PBEsol run on Li2BF5 [I41/amd], neutral B vacancy, 32-atom cell (remark: doubtful: the cell, or its vacuum, may be too small for this result) finished: net spin moment of the cell = 1.001 μB, largest spin moment on one atom = 0.215 μB
PBEsol run on AlAgGeSe₄ [I-4], chlorine at the selenium position (Cl(Se)), sublattice concentration 1/20 finished: net spin moment of the cell = 1 μB, largest spin moment on one atom = 0.208 μB
HSE06 run on In₃Co₂ [P-3m1], neutral cobalt vacancy (V(Co)), 30-atom host supercell (remark: doubtful) finished: net spin moment of the cell = 15.61 μB
vdW-DF2 run on gadolinium aluminate [Imma], nitrogen at the oxygen position (N(O)) (5-fold site), sublattice concentration 1/24 finished: net spin moment of the cell = 55 μB, largest spin moment on one atom = 6.759 μB
mBEEF run on manganese(II) dicyanamide [P4₂/mnm], oxygen at the nitrogen position (O(N)) (next to 1 C), sublattice concentration 1/24 (remark: not the ground state; doubtful: the run may have ended in a false, metastable or unconverged electronic or spin state) finished: net spin moment of the cell = 19 μB
PBEsol run on AlGaMg₃N₄ [Cc], neutral magnesium vacancy (V(Mg)) (site 1 of 3), 36-atom host supercell (remark: doubtful: the moment doesn't fit the electron count, so bands are partly filled on this k-mesh) finished: net spin moment of the cell = 0.740 μB, largest spin moment on one atom = 0.095 μB
LDA run on Zn₃HgSe₂Te₂ [R3m], arsenic at the selenium position (As(Se)) (next to 1 Hg and 3 Zn), dopant: As, 12.5% (remark: doubtful) finished: net spin moment of the cell = 0.000 μB, largest spin moment on one atom = 0.000 μB
vdW-DF-C09 run on FeRuCrGe [R3m], neutral ruthenium vacancy (V(Ru)), 32-atom host supercell (remark: doubtful: the moment doesn't fit the electron count, so bands are partly filled on this k-mesh) finished: net spin moment of the cell = 0.596 μB, largest spin moment on one atom = 2.121 μB
PBEsol run on ZrCu₂Tl₂S₄ [C2/m], neutral sulfur-on-copper antisite (S(Cu)), 27-atom host supercell (remark: doubtful) finished: net spin moment of the cell = 0.378 μB, largest spin moment on one atom = 0.034 μB
LDA run on TiS2I2 [C2/m], neutral Ti-on-I antisite, 30-atom cell (remark: doubtful: the moment doesn't fit the electron count, so bands are partly filled on this k-mesh) finished: net spin moment of the cell = 1.707 μB, largest spin moment on one atom = 0.961 μB
r2SCAN+D3(BJ) run on GaIn₃As₃Sb [P1], neutral arsenic self-interstitial (Asᵢ), 32-atom host supercell finished: net spin moment of the cell = 1.007 μB, largest spin moment on one atom = 0.214 μB
r2SCAN+D3(BJ)-ATM run on magnesium sesquicarbide [Pnnm], sodium at the magnesium position (Na(Mg)), sublattice concentration 1/16 (remark: doubtful: the moment doesn't fit the electron count, so bands are partly filled on this k-mesh) finished: net spin moment of the cell = 0.778 μB, largest spin moment on one atom = 0.048 μB
r2SCAN+D4 run on AlGa₆InN₈ [P3m1], neutral gallium vacancy (V(Ga)) (site 1 of 6), 48-atom host supercell (remark: doubtful: the moment doesn't fit the electron count, so bands are partly filled on this k-mesh) finished: net spin moment of the cell = 2.84 μB, largest spin moment on one atom = 0.693 μB
MS1 run on AlGa₃P₄ [I2₁2₁2₁], neutral phosphorus vacancy (V(P)) (next to 4 Ga), 32-atom host supercell (remark: doubtful) finished: net spin moment of the cell = 0.926 μB
r2SCAN run on cubic K3Bi [Fm-3m], Si substituting for Bi, 1 in 8 finished: net spin moment of the cell = 1 μB
r2SCAN run on Ga₃PAs₂ [P3m1], neutral phosphorus-on-gallium antisite (P(Ga)) (site 2 of 6), 36-atom host supercell (remark: doubtful) finished: net spin moment of the cell = 0.001 μB, largest spin moment on one atom = 0.000 μB
PBEsol run on silicon dioxide [P6₃22], iridium at the silicon position (Ir(Si)), sublattice concentration 1/12 finished: net spin moment of the cell = 1 μB, largest spin moment on one atom = 0.386 μB
LDA run on D03 GaFe₃, mercury at the gallium position (Hg(Ga)), dopant: Hg, 25% finished: net spin moment of the cell = 26.24 μB, largest spin moment on one atom = 2.506 μB
PBEsol run on CuAu-ordered CuInS2 [P-4m2], Ir substituting for In, 1 in 8 (remark: doubtful: the moment doesn't fit the electron count, so bands are partly filled on this k-mesh) finished: net spin moment of the cell = 0.591 μB, largest spin moment on one atom = 0.210 μB
LDA run on Ga₂In₅P₃Sb₄ [Cm], neutral indium self-interstitial (Inᵢ), 42-atom host supercell (remark: doubtful) finished: net spin moment of the cell = 0.112 μB, largest spin moment on one atom = 0.019 μB
r2SCAN run on InMg₂PN₄ [Pmn2₁], germanium at the indium position (Ge(In)), sublattice concentration 1/8 finished: net spin moment of the cell = 1 μB, largest spin moment on one atom = 0.117 μB
PBEsol run on cubic potassium tantalum oxide, iridium at the tantalum position (Ir(Ta)), sublattice concentration 1/7 finished: net spin moment of the cell = 1.999 μB, largest spin moment on one atom = 0.985 μB
r2SCAN+D3(BJ)-ATM run on Ga₇P₂As₅ [I-4m2], neutral arsenic vacancy (V(As)) (site 2 of 3), 28-atom host supercell (remark: doubtful) finished: net spin moment of the cell = 0.500 μB, largest spin moment on one atom = 0.057 μB
PBEsol+U+SOC run on MnUO₄ [Imma], neutral manganese vacancy (V(Mn)), 24-atom host supercell finished: net spin moment of the cell = 12.96 μB, largest spin moment on one atom = 4.194 μB, largest orbital moment on one atom, in size = 0.151 μB